First-principles data

Calculations on polar orthorhombic (Pca21) Hf0.5Zr0.5O2 ((111) film with εxx = εyy = +3% in the film plane, one Hf16Zr16O64 SQS supercell, homogeneous reversal via space group Pbcm, O atoms traversing the cation planes) with r2SCAN (remark: not checked against measurements) yield a switching barrier Eb of 189.8 meV per formula unit and a spontaneous polarization Ps (half the switched charge along c) of 77.0 μC cm⁻². With r2SCAN, we obtain for an O atom (neighbours Ga at 1.87 Å (which has 4 O), Ga at 1.88 Å (5 O), Zn at 1.99 Å (4 O); 2.63 Å from the defect) at interstitial H (charge 0; as H on metal; nearest metals Zn at 1.8 Å, Zn at 1.9 Å, Ga at 2.5 Å, Zn at 2.8 Å and Ga at 3.2 Å) in InGaZnO4 quenched into the amorphous state at 3 K ps⁻¹ (remark: a learned potential made the glass; the structure isn't a minimum in HSE06; this form is never the stable one in HSE06) a ¹⁷O isotropic hyperfine coupling constant of -23.2 MHz, an oxygen-17 principal hyperfine parameter A of smallest magnitude of -11.7 MHz, a ¹⁷O hyperfine coupling Ayy (intermediate-magnitude principal value) of -11.8 MHz and an oxygen-17 principal hyperfine parameter A of largest magnitude of -46.2 MHz. With r2SCAN+rVV10+SOC, we obtain for C on Se's site in free-standing monolayer WSe2 (2H) under 2% biaxial tension (remark: such values missed their lab check) a transition level ε(0/1−) measured from the VBM of 0.92 eV, a transition level ε(0/1−) measured down from the CBM of 0.24 eV and a vacuum-aligned ε(0/-1) of -4.24 eV. With RPBE//r2SCAN+rVV10, we obtain for the etch step (*N)3Si(NH2) + HF(g) → (*N)2SiF(NH2) + *NH (HF breaking the Si-N back bond) on Si3N4 (amorphous, surface NH2: 4.3 nm⁻², surface NH: 4.3 nm⁻²) (surface Si with pre-reaction bonds to N of 1.73, 1.73, 1.79 and 1.79 Å, of which the 1.79 Å one breaks, lateral cell area 1.16 nm²) (remark: not checked against measurements; its edge-sharing tetrahedra may be unusually reactive; one patch of a glass that a learned potential made; one site of one small amorphous model; the surface is metastable, as it has a lower form) a reaction energy ΔEr (product relative to isolated reactants) of -1.36 eV. Calculations on the vacancy-aluminum pair (V_O–Al_Hf) in ZrHfO4 (space group Pc, #7) (polar orthorhombic phase, Hf and Zr in alternate (001) planes, charge 0, spin 1/2, on the O site with 2 Hf and 2 Zr at a mean 2.19 Å, about C1 symmetry, nucleus: Zr with 6 O at 2.03 to 2.26 Å, 3.52 Å from the atom with the most spin) with PBEsol on HSE06 geometries (remark: hardly checked against measurements for such a metal; the orbital term is left out, and may be large; the isotropic part lacks core polarization) yield a ⁹¹Zr dipolar hyperfine term T (A∥ = a_iso + 2T) of -12.7 MHz. With r2SCAN+rVV10, we obtain for wurtzite GaN co-doped with Mg (12.5% of cation sites) and Mo (4.17% of cation sites) (σ = 0, single SQS configuration, Ga40Mg6Mo2N48) a mean Ga charge state from Bader partitioning, positive for electron loss of 1.66 e, a mean Mg charge state from Bader partitioning, positive for electron loss of 1.70 e, a mean Mo charge state from Bader partitioning, positive for electron loss of 2.26 e and a mean N charge state from Bader partitioning, positive for electron loss of -1.69 e. With rev-vdW-DF2, we obtain for OH* on TiSi2(131) (C54 phase, Si/Ti termination, cell with a < b < c) a minimum adsorbate–surface O–Ti distance of 1.80 Å and a d(O–H) in the adsorbate of 0.96 Å. Calculations on the etch step (*O)2Si(OH)2 + H3PO4(g) → (*O)Si(OH)2(OPO(OH)2) + *OH (H3PO4 breaking the Si-O back bond; once the site has reacted with 1 H2O) on OH-terminated α-cristobalite SiO2(101) (4.9 single silanols/nm²) (cell area 1.63 nm²) with r2SCAN+rVV10 (remark: the saddle may be that of another motion) yield a zero-point energy correction to the activation barrier, relative to the adsorbed state of 0.00 eV and a change in zero-point energy from the separated reactants to the transition state of 0.07 eV. With r2SCAN-D4/SMD//B3LYP-D4 with no outer waters, we obtain for the formation of [Cu(C4H4NO2)(H2O)] and 3 H2O from [Cu(H2O)4]⁺ and C4H4NO2⁻ in aqueous solution (ligand, in any protonation state: succinimidate) (remark: the same calculation in ωB97M-V/SMD missed its lab check; the method's mean absolute error on like measurements is 8.8 log units) a log₁₀ K_bind (25 °C) of 13.7. With ωB97M-V//r2SCAN+rVV10, we obtain for InMe3 adsorbed on Si(100)-(2×1), with one NH2 and one H on each dimer, and every NH2 on the same side of the row (non-dissociative adsorption, θ = 0.85 nm⁻²) (remark: not checked against measurements) an energy of adsorption, negative when adsorption is favorable of -0.97 eV. Calculations on the dissociative attachment process e + WCl2(OH) → Cl + WCl(OH)⁻ in the gas phase with B2GP-PLYP-D3(BJ)//ωB97X-D3(BJ) (remark: not checked against measurements) yield a thermochemical onset at 0 K of 3.10 eV. Calculations on the dissociative attachment process e + TaF2Cl2 → F + TaFCl2⁻ in the gas phase with PBE0-D3(BJ)//ωB97X-D3(BJ) (remark: not checked against measurements) yield a thermochemical onset at 0 K of 4.66 eV. With r2SCAN+rVV10, we obtain for the reaction O-H* + Hf(NMe2)4 → O-Hf(NMe2)3* + HNMe2 (Hf(NMe2)4 = tetrakis(dimethylamido)hafnium) at a full inhibitor layer of hexafluoroacetylacetone (enol) (bound by Hhfac + OH* → C5HO2F6* + H2O; 2.5 per nm²), less one molecule per cell, on a-HfO2 (6.7 OH/nm²) (supercell area of 1.19 nm²) (remark: one patch of a glass that a learned potential made; the reference layer relaxed to a lower form) an atoms-in-molecules (AIM) charge of the reacting Hf atom at the transition state of 2.44 e and an atoms-in-molecules (AIM) charge of the reacting N atom at the transition state of -1.20 e. Calculations on the Be + Ge system (two neutral atoms in free space) (ΔE = E_pair − ΣE_atom, lowest electronic state identified) with scalar-relativistic ωB97M-V (remark: not checked against measurements) yield an interatomic potential at 0.35 Å of 737.5 eV, an interatomic potential at 0.4 Å of 538.0 eV, an interatomic potential at 0.45 Å of 399.4 eV, an interatomic potential at 0.5 Å of 298.0 eV, an interatomic potential at 0.6 Å of 168.4 eV and an interatomic potential at 0.7 Å of 99.59 eV. Calculations on interstitial vanadium inside the layer in free-standing monolayer 2H-MoSe2 with r2SCAN+rVV10 (remark: not checked against measurements) yield a binding energy of the free neutral atom to the sheet (positive if bound) of 2.29 eV. Calculations on BCl3 on clean Co(0001) (non-dissociative adsorption, θ = 1.19 nm⁻²) with rev-vdW-DF2 (remark: at best metastable, as a reacted form is lower in r2SCAN+rVV10) yield a shortest Cl-Co bond length between adsorbate and surface of 2.38 Å.